We ran G0W0@ωB97X-D3(BJ)//ωB97X-D3(BJ) on gaseous VOCl2 (name: dichlorooxovanadium) (remark: not checked against measurements) and found that its binding energy of occupied level 7 (counted from the highest, with levels of like energy grouped) is 13.9 eV, its binding energy of occupied level 8 (counted from the highest, with levels of like energy grouped) is 14.1 eV, its binding energy of occupied level 9 (counted from the highest, with levels of like energy grouped) is 14.2 eV, its binding energy of occupied level 10 (counted from the highest, with levels of like energy grouped) is 14.5 eV, its binding energy of occupied level 11 (counted from the highest, with levels of like energy grouped) is 14.6 eV and its binding energy of occupied level 12 (counted from the highest, with levels of like energy grouped) is 25.0 eV.